Calculated properties

DFT (r2SCAN) gives PdPtAgAu [R3m] a compression modulus of 174 GPa.

DFT (r2SCAN) predicts that Na₂MoO₂F₄ [P2₁/c] has a compression modulus of 27 GPa.

DFT (r2SCAN) predicts that Ba3Cu2Si4 [C2/m] has a compression modulus of 56 GPa.

DFT (r2SCAN) gives Pt₃Ag₂Au [P-3m1] a compression modulus of 191 GPa.

DFT (r2SCAN) gives NiMnTe [F-43m] a compression modulus of 104 GPa.

DFT (r2SCAN) predicts that FeIr5In4 [P4/mmm] has a compression modulus of 206 GPa.

DFT (r2SCAN) gives VWCr3 [Cmcm] a compression modulus of 165 GPa.

r2SCAN+rVV10 gives SrAl₂As₂ [R-3m] a compression modulus of 62 GPa.

DFT (r2SCAN) predicts that La3CrN5 [I4/mcm] has a compression modulus of 141 GPa.

DFT (r2SCAN) predicts that La₅Ir₃In₂ [I2₁3] has a compression modulus of 71 GPa.

DFT (r2SCAN) predicts that NiAuGe2 [P-3m1] has a compression modulus of 128 GPa.

r2SCAN+rVV10 predicts that C₃₂H₂₀Co₂N₂O₈ [C2/m] has a compression modulus of 20 GPa.

r2SCAN+U predicts that MgFeF4 [P-1] has a compression modulus of 69 GPa.

DFT (r2SCAN) predicts that ZrPd₂Si₂ [Cmc2₁] has a compression modulus of 171 GPa.

r2SCAN+rVV10 predicts that tin(II) phosphite [Cc] has a compression modulus of 22 GPa.

DFT (r2SCAN) predicts that SnSi(PO₄)₂ [C2/m] has a compression modulus of 97 GPa.